Calculated properties

Task: estimate the r2SCAN result for NdS [Fm-3m] (remark: without LO-TO splitting).
Answer: highest Γ-point phonon frequency 253 cm-1

Task: estimate the PBEsol result for orthorhombic CoPtPdNi intermetallic [Pmmm] (remark: without LO-TO splitting).
Answer: highest Γ-point phonon frequency 254 cm-1